r2SCAN run on Sm4GaSbS9 (Aea2, #41) finished: electron mass parallel to the b-axis = 1.4 mₑ, effective electron mass in the c direction = 2.6 mₑ, effective electron mass in the a direction = 4.1 mₑ
r2SCAN+rVV10 run on C22H4F8O2 (P-1) finished: electron effective mass at 12° from the normal to the ac plane = 1.9 mₑ, electron effective mass at 12° from the a axis = 2.9 mₑ
r2SCAN run on NaLaMgTeO6 (P21/m, #11) finished: electron mass parallel to the b-axis = 0.48 mₑ, electron effective mass along an axis tilted 7 degrees from [101] = 0.58 mₑ, electron effective mass along an axis tilted 26 degrees from [10−1] = 0.60 mₑ
r2SCAN run on Li3(N2H4)(BH4)3 (P21) finished: m_e* at 17° from the ab-plane normal = 0.85 mₑ, electron mass parallel to the b-axis = 1.1 mₑ, electron effective mass at 17° from the a axis = 1.2 mₑ
r2SCAN run on AgCuPu2O8 (P-1, #2) finished: electron effective mass at 18° from the normal to the ac plane = 2.1 mₑ, electron effective mass along an axis tilted 24 degrees from [11−1] = 11 mₑ, electron effective mass along an axis tilted 4 degrees from [101] = 24 mₑ
r2SCAN+rVV10 run on CsLuMnS3 (Cmcm, #63) finished: effective electron mass in the c direction = 1.4 mₑ, effective electron mass in the a direction = 2.1 mₑ, electron mass parallel to the b-axis = 21 mₑ
r2SCAN run on Na2VAs2 (Ibam, #72) finished: effective electron mass in the c direction = 0.13 mₑ, effective electron mass in the a direction = 5.8 mₑ, electron mass parallel to the b-axis = 9.8 mₑ
r2SCAN+rVV10 run on KDyMgBr6 (P-31c, #163) finished: electron effective mass in the ab plane = 1.7 mₑ, effective electron mass in the c direction = 6.5 mₑ